Computed values

Within HSE06, the complex formed by an interstitial H atom and an interstitial H atom in hexagonal germanium oxide (charge +1, spin 1/2, about C1 symmetry, nucleus: Ge with 4 O at 1.74 to 2.19 Å, with the most spin) (remark: this charge is never the stable one) is found to have a ⁷³Ge NQCC (eQV_zz/h) of -63.5 MHz, a quadrupolar asymmetry parameter ηQ of 0.61, a site spin magnetisation (Voronoi-cell integration) of 0.471 electrons, a Ns↑ − Ns↓ in the atom's PAW sphere of 0.248 electrons, an atomic p spin population ρp (PAW sphere) of 0.120 electrons and an integrated d spin density inside the atomic PAW sphere of 0.010 electrons.